Simulation summary

r2SCAN gives RaB2PbO6 (space group R-3, rhombohedral) a lattice constant a of 5.151 Å and a lattice constant c of 18.60 Å.

r2SCAN predicts that cubic CdO2 has a lattice constant a of 5.331 Å. In experiments on CdO2 (Pa-3), a = 5.313 Å (cubic).

r2SCAN predicts that an antimony-on-germanium substitution in Si4C3Ge (space group Amm2, orthorhombic) (1 in 4) has a lattice constant a of 3.190 Å, a lattice constant b of 6.705 Å, a lattice constant c of 9.544 Å, a mean distance from the doped site to its 4 nearest neighbours of 2.421 Å and a change in volume per atom of 1.252 %.

r2SCAN predicts that a nickel-on-copper substitution (site 1 of 3) in Sc2Cu4Ga3Al (space group P-4m2, tetragonal) (1 in 16) has a lattice constant a of 3.888 Å, a lattice constant c of 10.34 Å, a mean distance from the doped site to its 4 nearest neighbours of 2.353 Å and a change in volume per atom of -0.327 %.